Computed values

According to PBEsol + Landauer transport, P at the (20-21)[1-210] symmetric tilt grain boundary in hcp Ru (substituting for Ru, 1.39 solute atoms per nm²) (remark: the same calculation in r2SCAN missed its lab check on pure metals' clean boundaries; may not be converged) has an additional specific resistance due to the solute of 0.067 fΩ m², an areal resistance of 0.539 fΩ m², a mean electron reflectance of 44.6 % and a Landauer conductance per unit area of 0.8281 ×10¹⁵ S/m². According to r²SCAN + Landauer transport, P at the Σ9 (114)[1-10] symmetric tilt grain boundary in bcc Mo (replacing Mo, 4.75 solute atoms per nm²) (remark: this method missed its lab check on pure metals' clean boundaries; may not be converged) has an additional specific resistance due to the solute of 0.352 fΩ m², an areal resistance of 1.24 fΩ m², a mean electron reflectance of 60.4 % and a Landauer conductance per unit area of 0.4863 ×10¹⁵ S/m². According to r²SCAN + Landauer transport, the fcc Cu Σ9 (221)[1-10] symmetrical tilt grain boundary containing N (interstitial, 1.3 solute atoms/nm²) (remark: this method missed its lab check on pure metals' clean boundaries; may not be converged) has an additional specific resistance due to the solute of 0.154 fΩ m², an areal resistance of 0.402 fΩ m², a mean electron reflectance of 31.4 % and a Landauer conductance per unit area of 0.7810 ×10¹⁵ S/m².